First-principles data

reaction MoCp(CO)2(NO)* → MoCp(CO)2* + NO* on Mo(321) precovered with 10.8 H per nm², 1.67 nm² cell by r2SCAN+rVV10//rev-vdW-DF2 (remark: the same calculation in rev-vdW-DF2 missed its lab check on clean surfaces' barriers; a lower path, on which other bonds change too, may exist; the clean surface's value is doubtful) → energy of the transition state less that on the clean surface, both relative to the gas 2.01 eV
rhodium aluminide (RhAl) (space group Pm-3m), vacancy-mediated migration of Mg, on Al's site, paired with a vacancy of Al by optB86b-vdW on r2SCAN geometries (remark: not checked against measurements) → solute-vacancy binding energy (positive if they attract) -0.08 eV
NH2NH adsorbed on the (211) face of iridium already covered with 1.6 cyclopentadienyl ligands per square nanometer, 1.82 nm² cell by r2SCAN+rVV10//rev-vdW-DF2 (remark: the same calculation in rev-vdW-DF2 missed its lab check on clean surfaces) → formation energy (against NH3(g) and H2(g)) 0.28 eV
bond scission in adsorbed SiHCl yielding SiH* + Cl* on the Si/Ti-terminated (131) plane of the C54 polymorph of TiSi2 (Miller indices for a < b < c) by r2SCAN+rVV10//rev-vdW-DF2 (remark: the same calculation in rev-vdW-DF2 missed its lab check; the saddle has no imaginary mode on a rigid slab) → activation barrier from the adsorbed reactant 0.00 eV
clean monoclinic HfO2(-111), reaction TaCl5 → TaCl4* + Cl* (dissociative adsorption), 1.31 nm² cell by r2SCAN+rVV10 → highest occupied level of the slab (before the step, relative to vacuum) -6.86 eV, lowest unoccupied level of the slab (before the step, relative to vacuum) -2.34 eV, change in the cell's outward dipole (at the transition state, from the surface before the step) -0.36 e Å
Si(100)-(2×1), with one Cl on each dimer atom, etch step (*O)(*Si)(*SiCl)SiCl + Cl(g) → (*O)(*SiCl)SiCl2 + *Si• (Cl• breaking the Si-Si back bond; O inserted in one of its back bonds), 1.18 nm² cell by r2SCAN+rVV10 (remark: without the halogen atom's spin-orbit coupling) → zero-point correction to the adsorption energy before reaction 0.01 eV, zero-point correction to the reaction energy (from the separated reactants to the product) 0.03 eV
tetragonal strontium titanate (space group I4/mcm), Au-on-Ti substitution, charge -2, spin 1/2, about C1 symmetry, nucleus: Ti with 6 O at 1.84 to 2.09 Å, 3.92 Å from the atom with the most spin by HSE06 (remark: hardly checked against measurements for such a metal; this charge is never the stable one; some of the distortion may be the host's own) → principal ⁴⁷Ti hyperfine value (smallest in size) -5.40 MHz, principal ⁴⁷Ti hyperfine value (middle in size) -5.49 MHz, principal ⁴⁷Ti hyperfine value (largest in size) -9.68 MHz, core-polarization part of the isotropic ⁴⁷Ti hyperfine coupling 1.36 MHz
reaction Ru(dmpd)2* → Ru(CH3C(CH)CHC(CH2)CH3)(dmpd)* + H* on Ru(0001) precovered with 5.0 O per nm², 1.59 nm² cell, dmpd: 2,4-dimethylpentadienyl by harmonic transition-state theory on r2SCAN+rVV10//rev-vdW-DF2 (remark: the same calculation in rev-vdW-DF2 missed its lab check on clean surfaces' barriers; any barrier to entering the layer is left out; may be too fast, as any rise to the separated fragments isn't counted) → log10 of the reaction probability per collision from the gas (300 °C, if the layer doesn't block it) 0.0
A-type lanthanum oxide, Al-on-La substitution paired with a Hf-on-La substitution, charge -1, C1 symmetry, local vibrational mode: the 3rd highest of 4 found about its light atoms, mostly of atoms other than the defect's Al by r2SCAN (remark: its lab check passed, but had no case like this) → harmonic wavenumber 661 cm-1
SiO2(101) (α-cristobalite) with 4.9 F nm⁻², ligand transfer F* + AlF(CH3)2 → CH3* + AlF2(CH3), which hands CH3 to a top Si atom (originally bonded to 3 O and 1 F), 1.63 nm² cell by r2SCAN+rVV10 (remark: not checked against measurements) → adsorption energy before reaction (negative if bound) -0.62 eV, reaction energy (from the separated reactants to the separated products) -0.60 eV, reaction energy (from the separated reactants to the adsorbed products, before desorption) -1.24 eV, desorption energy of the gaseous product 0.64 eV
wurtzite ZnO with Co on 16.7% of the cation sites, stress-free, one quasi-random Zn40Co8O48 cell, lowest unconstrained path found for polarization reversal in 48 formula units by r2SCAN (remark: not checked against measurements; a structure has almost no gap, so the k-mesh may be too coarse) → switching barrier 62.3 meV per formula unit
tetragonal rutile tin dioxide, Al-on-Sn substitution paired with a Nb-on-Sn substitution, charge +1, spin 1/2, about Cs symmetry, nucleus: Nb with 6 O at 1.89 to 2.08 Å, part of the defect, 4.69 Å from the atom with the most spin by PBEsol on HSE06 geometries (remark: not checked against measurements) → quadrupole coupling eQVzz/h of ⁹³Nb -62.8 MHz
a Ge dangling bond (backed by three Ge) near the interface of GeO2 on Ge(110), 0.7 Å into the Ge from interface 2 by TASK (remark: one site in one model; one charge is only metastable; the same calculation in HSE06 failed its lab check on Si and SiC) → transition level above valence band of Ge (+1/0) -0.46 eV
ZB indium phosphide, Be-on-In substitution paired with a P monovacancy, in its lowest form at each charge by HSE06 → relaxation volume (charge 0) -28.5 Å³, slope of the formation energy with tensile biaxial strain in the (001) plane (charge 0, minimum over orientations) 93 meV/%, slope of the formation energy with tensile biaxial strain in the (001) plane (charge 0, maximum over orientations) 156 meV/%, slope of the formation energy with tensile strain under uniaxial stress along [110] (charge 0, minimum over orientations) 17 meV/%, slope of the formation energy with tensile strain under uniaxial stress along [110] (charge 0, maximum over orientations) 138 meV/%
tantalum nitride (TaN) (space group P-6m2), WC-type structure, in tension along [2-1-13], other stresses relaxed by r2SCAN (remark: past the first instability in r2SCAN) → lowest phonon frequency (over a small supercell's wavevectors without the translations, negative if imaginary, at 15% tensile strain) -1.38 THz
the reaction CH3C(CH)NC* → CH3CCH* + CN* on Ni/Si-terminated NiSi(111) by harmonic transition-state theory on RPBE//rev-vdW-DF2 → log10 of the backward rate constant in s⁻¹ (300 °C, per site at unit coverages) 2.2